Task: estimate the PBEsol result for TiCoNiAl (F-43m, No. 216) (remark: without LO-TO splitting).
Answer: top zone-centre optical mode 339 cm⁻¹

Q: What does r2SCAN give for ordered Sc0.25In0.25Al0.5N (C2/m, No. 12) (+0.8% biaxial strain in the (100) plane) (remark: without LO-TO splitting)?
A: The top zone-centre optical mode is 664 cm⁻¹.

Task: estimate the LDA result for VMnIn (I4mm, No. 107) (remark: without LO-TO splitting).
Answer: top zone-centre optical mode 322 cm⁻¹

Q: What does PET-MAD-S 1.6 (machine-learned potential) give for Cs2SnCl4Br2 (I4/mmm, No. 139) (remark: without LO-TO splitting)?
A: The top zone-centre optical mode is 283 cm⁻¹.

Q: What does MACE-MPA-0 (machine-learned potential) give for HfNbCr4 (F-43m, No. 216) (-1.5% biaxial strain in the (110) plane) (remark: without LO-TO splitting)?
A: The top zone-centre optical mode is 311 cm⁻¹.

Q: What does PBEsol give for HfTi2PtS8 (C2/m, No. 12) (remark: without LO-TO splitting)?
A: The top zone-centre optical mode is 346 cm⁻¹.

Q: What does PBEsol give for MoRu3Al2 (P4/mmm, No. 123) (remark: without LO-TO splitting)?
A: The top zone-centre optical mode is 350 cm⁻¹.

Q: What does PBEsol give for BeZn3Te4 (R3m) (+2.25% shear strain between [1-100] and [0001]) (remark: without LO-TO splitting)?
A: The top zone-centre optical mode is 467 cm⁻¹.

Task: estimate the SevenNet-0 (machine-learned potential) result for Au2PdIn (I-4m2) (remark: without LO-TO splitting).
Answer: top zone-centre optical mode 119 cm⁻¹

Q: What does LDA give for LaCu2BiO2S2 (P4mm) (remark: without LO-TO splitting)?
A: The top zone-centre optical mode is 462 cm⁻¹.

Task: estimate the vdW-DF2 result for BaAg2Se2 (P-3m1) (remark: without LO-TO splitting).
Answer: top zone-centre optical mode 136 cm⁻¹

Q: What does MACE-MPA-0 (machine-learned potential) give for YVOSe2 (C2/m, No. 12) (at 2.5 GPa) (remark: without LO-TO splitting)?
A: The top zone-centre optical mode is 428 cm⁻¹.

Q: What does r2SCAN give for Ba2As (I4/mmm) (+3% biaxial strain in the (100) plane) (remark: without LO-TO splitting)?
A: The top zone-centre optical mode is 124 cm⁻¹.

Q: What does PBEsol give for InB3Sb2As2 (Amm2, No. 38) (-4.5% biaxial strain in the (001) plane, other dimensions held) (remark: without LO-TO splitting)?
A: The top zone-centre optical mode is 631 cm⁻¹.

Q: What does HSE12 give for AlPt2Si2 (C2/m) (remark: without LO-TO splitting)?
A: The top zone-centre optical mode is 482 cm⁻¹.

Q: What does PBEsol give for B19 WIr (Pmma, No. 51) (-2.25% biaxial strain in the (010) plane, other dimensions held) (remark: without LO-TO splitting)?
A: The top zone-centre optical mode is 216 cm⁻¹.

Q: What does Stillinger-Weber (force field) give for Hg2Zn3SSe4 (R3m) (remark: without LO-TO splitting)?
A: The top zone-centre optical mode is 408 cm⁻¹.

Task: estimate the WC result for Sc2C (discandium carbide) (P-3m1, No. 164) (remark: without LO-TO splitting).
Answer: top zone-centre optical mode 476 cm⁻¹

Q: What does HSE06 give for In4AsBi3 (P-43m, No. 215) (remark: without LO-TO splitting)?
A: The top zone-centre optical mode is 185 cm⁻¹.

Q: What does r2SCAN give for ZrIrLiAl (F-43m, No. 216) (remark: without LO-TO splitting)?
A: The top zone-centre optical mode is 421 cm⁻¹.

Task: estimate the r2SCAN result for Ga3PAsSb (Cm, No. 8) (remark: without LO-TO splitting).
Answer: top zone-centre optical mode 353 cm⁻¹

Task: estimate the EAM (force field) result for PtCu (Pm-3m, No. 221) (remark: without LO-TO splitting).
Answer: top zone-centre optical mode 212 cm⁻¹

Q: What does GFN1-xTB (tight binding) give for SnPbSi6 (P-42m, No. 111) (remark: without LO-TO splitting)?
A: The top zone-centre optical mode is 426 cm⁻¹.

Q: What does PBEsol give for rock-salt tin(II) sulfide (Fm-3m, No. 225) (remark: without LO-TO splitting)?
A: The top zone-centre optical mode is 38 cm⁻¹.

Q: What does PET-OMat-S (machine-learned potential) give for NaBeN (Cmce, No. 64) (remark: without LO-TO splitting)?
A: The top zone-centre optical mode is 971 cm⁻¹.

Task: estimate the PBEsol result for kesterite Ag2ZnSnTe4 (+1.5% biaxial strain in the (001) plane) (remark: without LO-TO splitting).
Answer: top zone-centre optical mode 174 cm⁻¹

Q: What does HSE06 give for PtAu (Pm-3m, No. 221) (remark: without LO-TO splitting)?
A: The top zone-centre optical mode is 156 cm⁻¹.

Q: What does r2SCAN give for WNiCuAl (F-43m) (remark: without LO-TO splitting)?
A: The top zone-centre optical mode is 296 cm⁻¹.

Q: What does PET-OMAD-S+D3(BJ) (machine-learned potential) give for Mo3S3Se2Te (P3m1, No. 156) (+0.8% uniaxial strain along [1-100]) (remark: without LO-TO splitting)?
A: The top zone-centre optical mode is 440 cm⁻¹.

Q: What does r2SCAN give for Ir5Al4Ge (P4/mmm, No. 123) (remark: doubtful: the k-mesh, or the interpolation on it, may be too coarse; without LO-TO splitting)?
A: The top zone-centre optical mode is 435 cm⁻¹.

Q: What does r2SCAN give for B2 NiMn (Pm-3m) (+4.5% uniaxial strain along [111]) (remark: without LO-TO splitting)?
A: The top zone-centre optical mode is 264 cm⁻¹.

Task: estimate the SOGGA result for ordered In0.75Al0.25As0.25Sb0.75 (Pm, No. 6) (remark: without LO-TO splitting).
Answer: top zone-centre optical mode 312 cm⁻¹